Simulation summary

r2SCAN run on Sm6ReO12 in R-3 (remark: 4f moments left out; the magnetic order is undecided) finished: magnetization M = 0.05 μB per atom
r2SCAN run on CaPd7 in P6_3/mmc (remark: the magnetic order is undecided) finished: magnetization M = 0.13 μB per atom
r2SCAN run on Mo2AlB2 in Pmmn finished: magnetization M = 0.00 μB per atom
r2SCAN run on BaMg2Pd in Cmcm finished: magnetization M = 0.00 μB per atom
r2SCAN run on Pd19Tl5 in Pmm2 finished: magnetization M = 0.00 μB per atom
r2SCAN+rVV10 run on Ag2TiS3 in P3 finished: magnetization M = 0.00 μB per atom
r2SCAN+U run on Mn2CrSbO6 in P-1 finished: magnetization M = 0.00 μB per atom
r2SCAN run on TiMnFe4Si2 in R-3m finished: magnetization M = 0.38 μB per atom
r2SCAN+rVV10 run on Co2Te2BrCl in Pmm2 finished: magnetization M = 0.00 μB per atom
r2SCAN+rVV10 run on Ga12SbAs2P9 in Cm finished: magnetization M = 0.00 μB per atom
r2SCAN run on Si9O4N6 in P21 finished: magnetization M = 0.00 μB per atom
r2SCAN run on Nd24C2O35 in P-1 (remark: 4f moments left out) finished: magnetization M = 0.00 μB per atom
r2SCAN run on Zn7Sn(SH)8Cl8 in P1 finished: magnetization M = 0.00 μB per atom
r2SCAN run on Na2La14Ge7Te8 in R-3m finished: magnetization M = 0.00 μB per atom
r2SCAN+rVV10 run on Ag2CdGeS4 in Pc finished: magnetization M = 0.00 μB per atom
r2SCAN run on RbSc4S6 in P2/m finished: magnetization M = 0.00 μB per atom
r2SCAN+rVV10 run on AgCd2AlS4 in Pmn2_1 finished: magnetization M = 0.00 μB per atom
HSE06 run on cubic Tm2O3 (remark: 4f moments left out) finished: magnetization M = 0.00 μB per atom
r2SCAN+rVV10 run on Sc6GeS3 in P2_1/m finished: magnetization M = 0.00 μB per atom
r2SCAN+rVV10 run on PdTe4 in Pmna finished: magnetization M = 0.00 μB per atom
r2SCAN run on Ti4CuAu3 in Pmmn finished: magnetization M = 0.00 μB per atom
r2SCAN+rVV10 run on CdBe4Te5 in I-4m2 finished: magnetization M = 0.00 μB per atom
r2SCAN+rVV10 run on BiCu2SbS4 in P2_1/c finished: magnetization M = 0.00 μB per atom
HSE06 run on Tb4O4(O2)Cl2 in C2/m (remark: 4f moments left out) finished: magnetization M = 0.00 μB per atom